DFT results

Zr5Au3 (P4/mmm) by r2SCAN → theoretical density 10.44 g/cm³, energy above the convex hull of competing phases 24 meV/atom, atomisation energy per atom 5.30 eV per atom, total density of states (TDOS) at EF 0.60 per eV per atom
TcFe5Ga4 (Pmmm) by r2SCAN → theoretical density 8.34 g/cm³, energy above the convex hull of competing phases 130 meV/atom, atomisation energy per atom 4.14 eV per atom, total density of states (TDOS) at EF 0.37 per eV per atom